Computed values

amorphous SiO2 surface with an OH density of 4.1 nm⁻², reaction O-[C3H9Si]* + MoCl5 → O-MoCl4* + [C3H9Si]Cl at a full inhibitor layer of (dimethylamino)trimethylsilane (bound by SiMe3(NMe2) + H* → SiC3H9* + C2H7N; 2.8 per nm²), less one molecule per cell,, 1.45 nm² supercell by HSE06-D3(BJ)//r2SCAN+rVV10 (remark: not checked against measurements; an unconfirmed saddle; one patch of a glass that a learned potential made; the slab has a lower form) -> transition-state energy (relative to the separated reactants) 1.17 eV, activation barrier (from the adsorbed state) 1.98 eV